DFT results

With r2SCAN+rVV10, we obtain for an O monovacancy near the interface of SnO(001) capped with amorphous Al₂O₃ (2.6 Å from interface 2 in a-Al₂O₃, coordinated by 3 Al) (remark: one site in one model; one charge is only metastable; a lower structure may be missing; the same calculation in HSE06 missed its lab check) a transition level above valence band of SnO (+2/+1) of 0.22 eV and a transition level above valence band of SnO (+2/0) of -0.07 eV.